With r²SCAN, we obtain for alpha-Li3AlH6 a calculated density of 1.03 g/cc, an energy above the convex hull of competing phases of -22 meV/atom and a cohesive energy per atom of 2.57 eV per atom. As measured, it has a density of 1.02 g/cm³.
With r2SCAN+rVV10, we obtain for Na2MnSe3 in C2/m a calculated density of 4.34 g/cc, an energy above the convex hull of competing phases of 11 meV/atom and a cohesive energy per atom of 3.30 eV per atom.
With PBE, we obtain for NiCr2S4 in C2/m a calculated density of 4.51 g/cc, an energy above the convex hull of competing phases of 37 meV/atom, a cohesive energy per atom of 4.21 eV per atom and a density of states at the Fermi energy of 0.32 per eV per atom.
Calculations on tetragonal TmOBr in No. 123 with r²SCAN yield a calculated density of 6.63 g/cc and an energy above the convex hull of competing phases of 526 meV/atom.
Calculations on triclinic NH4PBr4 in No. 2 with r2SCAN+D4 yield a calculated density of 2.92 g/cc.
With r2SCAN+U, we obtain for CaMn3B8O16 in P1 a calculated density of 3.79 g/cc and an energy above the convex hull of competing phases of 41 meV/atom.
With r²SCAN, we obtain for orthorhombic BaLaMgScTe5 in No. 36 a calculated density of 5.45 g/cc, an energy above the convex hull of competing phases of 20 meV/atom and a cohesive energy per atom of 4.18 eV per atom.
Calculations on rhombohedral Pa2Mo2O11 in No. 166 with r²SCAN yield a calculated density of 4.35 g/cc and an energy above the convex hull of competing phases of 14 meV/atom.
Calculations on hexagonal KAgSe in No. 194 with r²SCAN yield a calculated density of 4.58 g/cc, an energy above the convex hull of competing phases of -18 meV/atom and a cohesive energy per atom of 2.90 eV per atom. Experiment gives KAgSe (PbFCl type, P4/nmm) a density of 4.84 g/cm³ (X-ray density, X-ray diffraction).
With PBE, we obtain for cubic LuScIr2 in No. 225 a calculated density of 14.00 g/cc, a cohesive energy per atom of 6.67 eV per atom and a density of states at the Fermi energy of 0.31 per eV per atom.
Calculations on orthorhombic CaCuScTe3 in No. 63 with r2SCAN+rVV10 yield a calculated density of 5.61 g/cc and a cohesive energy per atom of 4.25 eV per atom.
Calculations on monoclinic Eu2PO3N in No. 12 with r2SCAN+rVV10 yield a calculated density of 7.11 g/cc, an energy above the convex hull of competing phases of 38 meV/atom and a cohesive energy per atom of 5.71 eV per atom.
Calculations on hexagonal NbFeGe in No. 189 with PBE yield a calculated density of 8.38 g/cc, an energy above the convex hull of competing phases of -47 meV/atom, a cohesive energy per atom of 5.58 eV per atom and a density of states at the Fermi energy of 0.50 per eV per atom.
With r²SCAN, we obtain for orthorhombic Co3O4 in No. 74 a calculated density of 6.13 g/cc, an energy above the convex hull of competing phases of 84 meV/atom and a cohesive energy per atom of 4.93 eV per atom. In the lab, Co3O4 (Fd-3m) shows a cohesive energy of 3162 kJ/mol (298 K). In the lab, Co3O4 (spinel, Fd-3m) shows a density of 6.11 g/cm³ (X-ray density).
With r²SCAN, we obtain for orthorhombic EuOs2B2 in No. 70 a calculated density of 12.28 g/cc, an energy above the convex hull of competing phases of 7 meV/atom, a cohesive energy per atom of 6.53 eV per atom and a density of states at the Fermi energy of 0.82 per eV per atom.
With r2SCAN+U, we obtain for tetragonal CsTiF4 in No. 123 a calculated density of 4.00 g/cc and an energy above the convex hull of competing phases of 11 meV/atom.
Calculations on Y2Ni2C in P63/mmc with r²SCAN yield a calculated density of 6.02 g/cc, a cohesive energy per atom of 5.34 eV per atom and a density of states at the Fermi energy of 0.05 per eV per atom.
Calculations on orthorhombic CoFe2Se4 in No. 50 with r²SCAN yield a calculated density of 4.81 g/cc and a cohesive energy per atom of 3.80 eV per atom.
With r2SCAN+rVV10, we obtain for Gd2SnI2 in P-3m1 a calculated density of 6.34 g/cc, an energy above the convex hull of competing phases of -24 meV/atom and a cohesive energy per atom of 4.27 eV per atom.
With r2SCAN+U, we obtain for monoclinic RbInCrF4 in No. 8 a calculated density of 3.88 g/cc and an energy above the convex hull of competing phases of 201 meV/atom.
With r²SCAN, we obtain for tetragonal CsClO4 in No. 129 a calculated density of 3.48 g/cc, an energy above the convex hull of competing phases of 41 meV/atom and a cohesive energy per atom of 2.95 eV per atom. Measurements on CsClO4 (Pnma) find a density of 3.33 g/cm³ (277 K).
Calculations on monoclinic AgSO4 in No. 15 with r²SCAN yield a calculated density of 4.17 g/cc, an energy above the convex hull of competing phases of 44 meV/atom and a cohesive energy per atom of 3.83 eV per atom.
With r²SCAN, we obtain for Mn2Se2S in C2/m a calculated density of 4.90 g/cc, an energy above the convex hull of competing phases of 49 meV/atom, a cohesive energy per atom of 3.70 eV per atom and a density of states at the Fermi energy of 0.29 per eV per atom.
Calculations on HfIr2Be3 in P6/mmm with PBE yield a calculated density of 12.51 g/cc, an energy above the convex hull of competing phases of 60 meV/atom, a cohesive energy per atom of 5.93 eV per atom and a density of states at the Fermi energy of 0.84 per eV per atom.
With r²SCAN, we obtain for BaAg2 in P6/mmm a calculated density of 6.57 g/cc, a cohesive energy per atom of 2.88 eV per atom and a density of states at the Fermi energy of 0.34 per eV per atom.
Calculations on tetragonal Ba2Ca4CuHg in No. 123 with r²SCAN yield a calculated density of 3.90 g/cc and a cohesive energy per atom of 2.21 eV per atom.
Calculations on BiOBr in R-3m (no spin) with PBE yield a calculated density of 6.52 g/cc and a cohesive energy per atom of 3.38 eV per atom. Measurements on BiOBr (tetragonal, E0_1 type, P4/nmm) find a density of 8.082 g/cm³.
Calculations on rhombohedral MnFe2TiO6 in No. 146 with r2SCAN+U yield a calculated density of 4.91 g/cc.
With r²SCAN, we obtain for Be5Cl4F6 in P-4 a calculated density of 1.65 g/cc, an energy above the convex hull of competing phases of 14 meV/atom and a cohesive energy per atom of 4.69 eV per atom.
Calculations on tetragonal Li3AsO4 in No. 121 with r²SCAN yield a calculated density of 3.20 g/cc, an energy above the convex hull of competing phases of 18 meV/atom and a cohesive energy per atom of 4.44 eV per atom. In the lab, Li3AsO4 (orthorhombic, Pnma) shows a density of 3.07 g/cm³.
With r²SCAN, we obtain for monoclinic WMoF6 in No. 13 a calculated density of 5.77 g/cc, an energy above the convex hull of competing phases of 162 meV/atom and a cohesive energy per atom of 4.76 eV per atom.
With PBE, we obtain for hexagonal MnCr3N4 in No. 187 a calculated density of 6.89 g/cc, an energy above the convex hull of competing phases of 60 meV/atom, a cohesive energy per atom of 5.07 eV per atom and a density of states at the Fermi energy of 0.70 per eV per atom.